Within optB88-vdW//r2SCAN+rVV10, the reaction TiBr4 → TiBr4* (between the inhibitors) at a full inhibitor layer of (dimethylamino)trimethylsilane (bound by SiMe3(NMe2) → SiC5H14N* + ½ H2; 1.9 per nm²) on clean (0001) facet of Ru (1.57 nm² supercell) (remark: not checked against measurements; the adsorbed precursor is ionized, so this holds only at about one per cell; the inhibitors move aside, over an unknown barrier; the top may be a constrained point on the way into the layer) is found to have an activation energy from the adsorbed state of 0.07 eV.
Within transition-state theory on HSE06-D3(BJ)//r2SCAN+rVV10, the reaction Hf(NMe2)4 → Hf(NMe2)3* + NMe2* (Hf(NMe2)4 = tetrakis(dimethylamido)hafnium) at a full inhibitor layer of aniline (bound by aniline + OH* → C6H6N* + H2O; 4.9 per nm²) on hydroxylated wurtzite ZnO(0001), with 5.6 bridging OH per nm² (1.44 nm² cell, gas at 10 Pa) (remark: not checked against measurements; from a constrained structure, not a true saddle; the final products' energy is unknown; the polar slab has an unscreened field; with estimated vibrations) is found to have a log10 of the net turnover frequency in s⁻¹ at 150 °C, neglecting competing reactions of -95.9, a log10 of the net turnover frequency in s⁻¹ at 250 °C, neglecting competing reactions of -79.0 and a log10 of the net turnover frequency in s⁻¹ at 350 °C, neglecting competing reactions of -67.6.
Within transition-state theory on r2SCAN+rVV10, the reaction O-H* + Mo(MeCp)(CO)2(NO) → O-Mo(CO)2(NO)* + MeCpH (Mo(MeCp)(CO)2(NO) = dicarbonyl(methylcyclopentadienyl)(nitrosyl)molybdenum) at a full inhibitor layer of bis(dimethylamino)dimethylsilane (bound by SiMe2(NMe2)2 + H* → SiC4H12N* + C2H7N; 2.1 per nm²), less one molecule per cell, on amorphous SiO2 surface bearing 4.1 OH groups per nm² (lateral cell area 1.45 nm², under 10 Pa of gas) (remark: not checked against measurements; one patch of a glass that a learned potential made; the reference layer relaxed to a lower form; the slab has a lower form; with estimated vibrations) is found to have an activation energy from the local Arrhenius slope for gaseous product desorption at 250 °C of 1.11 eV, a log10 of the prefactor of desorption of the gaseous product in s⁻¹ at 250 °C of 17.6 and a decadic logarithm of the rate constant for release of the gaseous product from the surface in s⁻¹ at 250 °C of 6.9.
The reaction RuCp2 → Ru(C5H5)* + C5H5* (RuCp2 = bis(cyclopentadienyl)ruthenium) on bare amorphous Al2O3 (1.11 nm² cell) was studied in r2SCAN+rVV10 (remark: this method missed its lab check on barriers; a lower path may exist; includes a rearrangement of the surface; one patch of a glass that a learned potential made), where its activation energy from the adsorbed state equals 2.62 eV.
Within r2SCAN+rVV10, the reaction Ru(EtCp)2 → C14H17Ru* + H* (by C-H scission; Ru(EtCp)2 = bis(ethylcyclopentadienyl)ruthenium) at a full inhibitor layer of (dimethylamino)dimethyl(octyl)silane (bound by SiMe2(nOct)(NMe2) → SiC12H28N* + ½ H2; 1.3 per nm²) on clean (111) facet of Cu (1.48 nm² supercell) (remark: an unconfirmed saddle; the inhibitors move aside, over an unknown barrier) is found to have a q_Bader of the reacting C atom at the transition state of -0.31 e and a q_Bader of the reacting H atom at the transition state of -0.10 e.
(1,3-cyclohexadiene)(p-cymene)ruthenium adsorbed on a full inhibitor layer of acetylacetone (enol) (bound by Hacac → C5H7O2* + ½ H2; 3.4 per nm²) on bare TiN(100) (1.78 nm² cell) was studied in rev-vdW-DF2//r2SCAN+rVV10 (remark: not checked against measurements; its electronic state is in doubt), where its molecular ΔE_ads (negative for binding) equals -0.64 eV.
H2O adsorbed on a full inhibitor layer of isopropanol (bound by iPrOH + OH* → C3H7O* + H2O; 5.0 per nm²) on amorphous HfO2 surface bearing 6.7 OH groups per nm² (1.19 nm² supercell) was studied in transition-state theory on rev-vdW-DF2//r2SCAN+rVV10 (remark: r2SCAN+rVV10 missed its lab check on layers' densities and losses; one patch of a glass that a learned potential made), where its kB T² d ln k_des/dT for molecular desorption at 250 °C equals 0.64 eV, its base-10 logarithm of the rate constant for desorption of the intact molecule in s⁻¹ at 150 °C equals 9.0, its base-10 logarithm of the rate constant for desorption of the intact molecule in s⁻¹ at 250 °C equals 10.5, its base-10 logarithm of the rate constant for desorption of the intact molecule in s⁻¹ at 350 °C equals 11.5 and its base-10 logarithm of the rate constant for desorption of the intact molecule in s⁻¹ at 450 °C equals 12.1.
The reaction C7H18NSi* + H2O → SiMe3(NEt2) + OH* at a full inhibitor layer of (diethylamino)trimethylsilane (bound by SiMe3(NEt2) → SiC7H18N* + ½ H2; 2.0 per nm²) on bare W(110) (1.48 nm² cell) was studied in rev-vdW-DF2//r2SCAN+rVV10 (remark: r2SCAN+rVV10 missed its lab check on layers' densities and losses), where its activation energy from the adsorbed state equals 0.94 eV, its TS energy relative to separated reactants equals 0.73 eV, its reaction energy from the separated reactants to the adsorbed products equals -0.85 eV, its net reaction energy with reactants and products at infinite separation equals -0.12 eV, its reaction energy between isolated reactants and isolated products, surface annealed equals -0.21 eV and its byproduct desorption energy, E_des equals 0.73 eV.
Within transition-state theory on rev-vdW-DF2//r2SCAN+rVV10, the reaction [C4H9O3P]H* + Hf(NMe2)4 → [C4H9O3P]Hf(NMe2)3* + HNMe2 (Hf(NMe2)4 = tetrakis(dimethylamido)hafnium) at a full inhibitor layer of butylphosphonic acid (bound by BuPO3H2 → PC4H10O3* + ½ H2; 4.8 per nm²), less one molecule per cell, on clean (111) facet of Pt (lateral cell area 1.67 nm², under 10 Pa of gas) (remark: not checked against measurements; an upper limit; the reference layer relaxed to a lower form; with estimated vibrations) is found to have an activation energy from the local Arrhenius slope for gaseous product desorption at 250 °C of 1.05 eV, a decadic logarithm of the rate constant for release of the gaseous product from the surface in s⁻¹ at 250 °C of 7.3 and a log10 of the reactive uptake coefficient at 250 °C of 0.0.
The reaction Ru(tmm)(CO)3 → Ru(tmm)(CO)2* + CO (Ru(tmm)(CO)3 = tricarbonyl(trimethylenemethane)ruthenium) at a full inhibitor layer of bis(dimethylamino)dimethylsilane (bound by SiMe2(NMe2)2 + H* → SiC4H12N* + C2H7N; 2.0 per nm²), less one molecule per cell, on amorphous MoO3 surface bearing 4.1 OH groups per square nanometer, a model of the native oxide on Mo metal (lateral cell area 1.46 nm², under 10 Pa of gas) was studied in transition-state theory on HSE06-D3(BJ)//r2SCAN+rVV10 (remark: not checked against measurements; an unconfirmed saddle; one patch of a glass that a learned potential made; with estimated vibrations), where its log10 of the rate constant from the adsorbed state in s⁻¹ at 250 °C equals -5.8.
MoOCl4 adsorbed on Si(100)-(2×1), with one NH2 and one H on each dimer, and every NH2 on the same side of the row (1.18 nm² cell, gas at 10 Pa) was studied in transition-state theory on rev-vdW-DF2//r2SCAN+rVV10 (remark: not checked against measurements; an electron probably moves on adsorption), where its log10 of the equilibrium fractional coverage of the molecular (non-dissociated) precursor state at 250 °C, ignoring its reactions equals -1.4.
The reaction Hf(MeCp)2Me(OMe) → Hf(MeCp)2(OMe)* + Me* (with one of the surface's OH pulled off it and onto the Hf in the product's settled form, so that the unit has no bond to the surface; Hf(MeCp)2Me(OMe) = methoxo(methyl)bis(methylcyclopentadienyl)hafnium) on amorphous InGaZnO4 surface bearing 6.9 OH groups per nm² (1.16 nm² supercell) was studied in HSE06-D3(BJ)//r2SCAN+rVV10 (remark: not checked against measurements; a product has no bond to the surface, and might desorb; one patch of a glass that a learned potential made; the slab has a lower form), where its reaction energy to the adsorbed products relative to the separated reactants (annealed surface) equals -2.55 eV.
The reaction [C4H9S]* + AlCl3 → Cl* + [C4H9S]AlCl2* at a full inhibitor layer of butanethiol (bound by BuSH → C4H9S* + ½ H2; 5.9 per nm²), less one molecule per cell, on clean (110) facet of Mo (1.54 nm² supercell) was studied in rev-vdW-DF2//r2SCAN+rVV10 (remark: not checked against measurements; other bonds change too), where its reaction energy from the separated reactants to the adsorbed products equals -1.91 eV.
The reaction O-H* + Hf(OtBu)4 → O-Hf(OtBu)3* + tBuOH (Hf(OtBu)4 = tetrakis(tert-butoxo)hafnium) on 4H-SiC(0001) with 1 ML of OH (one atop each surface Si) (lateral cell area 1.80 nm², under 10 Pa of gas) was studied in transition-state theory on r2SCAN+rVV10 (remark: this method missed its lab check on sticking probabilities; on the hexagonally stacked one of this polytype's two terraces), where its Arrhenius activation energy of the reaction from the adsorbed state at 250 °C equals 0.41 eV, its log10(ν / s⁻¹) of the reaction out of the adsorbed state at 250 °C equals 8.3, its log10 of the rate constant from the adsorbed state in s⁻¹ at 250 °C equals 4.4, its lg(k_rev/s⁻¹), T = 250 °C equals 3.8 and its log10 of the reactive uptake coefficient at 250 °C equals -7.5.
Bis(1-dimethylamino-2-propoxo)nickel adsorbed on amorphous Si3N4, surface groups: 4.3 NH2/nm² + 4.3 NH/nm² (lateral cell area 2.33 nm², under 10 Pa of gas) was studied in transition-state theory on optB88-vdW//r2SCAN+rVV10 (remark: not checked against measurements; a lower, reacted state exists; one patch of a glass that a learned potential made; the slab has a lower form), where its log10 of the equilibrium fractional coverage of the molecular (non-dissociated) precursor state at 250 °C, ignoring its reactions equals -2.3.
The reaction O-H* + HfCl4 → O-HfCl3* + HCl at a full inhibitor layer of butanethiol (bound by BuSH + OH* → C4H9S* + H2O; 5.8 per nm²) on La2O3(0001) (hexagonal, hydroxylated, 10.0 OH/nm²) (lateral cell area 1.20 nm², under 10 Pa of gas) was studied in transition-state theory on rev-vdW-DF2//r2SCAN+rVV10 (remark: not checked against measurements; a higher saddle may lie on the way; from a constrained structure, not a true saddle; other bonds change too; the slab has a lower form; the surface has many forms, and lower ones may exist; with estimated vibrations), where its log10 of the net turnover frequency in s⁻¹ at 150 °C, neglecting competing reactions equals -24.6, its log10 of the net turnover frequency in s⁻¹ at 250 °C, neglecting competing reactions equals -20.0 and its log10 of the net turnover frequency in s⁻¹ at 350 °C, neglecting competing reactions equals -16.8.